DFT results

Crystal, Symmetry, Method, Total magnetic moment per atom [μB/atom]
monoclinic FePO, "P2₁/c, no. 14", AM05+SOC, 0.33